When the 119Sn Mössbauer spectrum of Ta4SnSe8 (space group #194) is calculated with DFT-r2SCAN, the isomer shift against CaSnO3 or SnO2 (Sn) is 3.83 mm/s, the quadrupole splitting (Sn) is 0.05 mm/s, the field gradient Vzz (Sn) is -0.64 ×10²¹ V/m² and the field gradient's asymmetry (Sn) is 0.00.